[DFT-PBEsol] 2×1-reconstructed (100) face of silicon with one hydrogen atom chemisorbed on every dimer atom, band of the antisymmetric Si-O stretch of O bonded to C and Si (mixed with the O-C stretch of CH3 bonded to O; one mode per cell) at the reacting site after the step Si-H* + Si(nPr)(OMe)3 → Si-Si(nPr)(OMe)2* + MeOH, cell area 1.2 nm² (remark: not checked against measurements; the product may have lower forms; rough, from few k-points): integrated IR absorption intensity per cell, summed over both in-plane polarisations = 91 km/mol
[DFT-PBEsol] (101)-oriented alpha-cristobalite SiO₂ with 4.9 Q3 Si-OH surface sites per nm², band of the antisymmetric deformation of CH3 bonded to Si (6 modes per cell) at the reacting site before the step O-SiMe3* + ZrCl4 → O-ZrCl3* + SiMe3Cl (earlier: SiMe3(NMe2) binds at O-H and loses NMe2 as HNMe2), cell area 1.6 nm² (remark: not checked against measurements): out-of-plane IR intensity per cell = 11 km/mol
[r²SCAN+rVV10] Ru(0001), with a quarter layer of O in hcp hollows (2×2), band of the C-C stretch of CH bonded to two C and Ru (mixed with the bend of CH bonded to two C and Ru; skeletal bend at Ru bonded to two C and 9 Ru; the 4th highest in wavenumber of 4 such; one mode per cell) at the reacting site after the step RuCp2 → Ru(C5H5)* + C5H5*, 1.0 nm² cell (remark: not checked against measurements; the product may have lower forms): out-of-plane IR intensity per cell = 0.1 km/mol
[r²SCAN+rVV10] Mo(110) with no preadsorbed species, band of the wag of NH2 bonded to two Mo (one mode per cell) at the reacting site before the step NH2* → NH* + H* (earlier: NH2 is adsorbed alone), cell area 1.1 nm² (remark: not checked against measurements): out-of-plane IR intensity per cell = 0.0 km/mol
[DFT-PBEsol] β-Si₃N₄(0001) with surface densities of 6.0 nm⁻² for NH₂ and 6.0 nm⁻² for NH, band of the wag of NH2 bonded to Hf and Si (the 3rd highest in wavenumber of 4 such; one mode per cell) at the reacting site after the step N-H* + HfI4 → N-HfI3* + HI, cell area 1.5 nm² (remark: not checked against measurements; the product may have lower forms): out-of-plane IR intensity per cell = 38 km/mol
[r²SCAN+rVV10] a-InGaZnO₄ terminated by OH at an areal density of 6.9 nm⁻², band of the Ga-O stretch of O bonded to Ga and Si (mixed with the symmetric Si-O stretch of O bonded to Ga and Si; the lower in wavenumber of 2 such; one mode per cell) at the reacting site after the step O-H* + O-SiMe2(NMe2)* → (O)2SiMe2* + HNMe2 (earlier: SiMe2(NMe2)2 binds at O-H and loses NMe2 as HNMe2), cell area 1.2 nm² (remark: not checked against measurements; one small patch, and a learned potential made the glass; the product may have lower forms): out-of-plane IR intensity per cell = 20 km/mol
[r²SCAN+rVV10] hydroxylated monoclinic HfO2(-111), with 2.3 terminal OH and 2.3 bridging OH per nm², band of the bend of OH bonded to two Hf (the higher in wavenumber of 2 such; one mode per cell) at the reacting site before the step O-H* + InMe3 → O-InMe2* + CH4, 1.3 nm² cell (remark: not checked against measurements): out-of-plane IR intensity per cell = 0.4 km/mol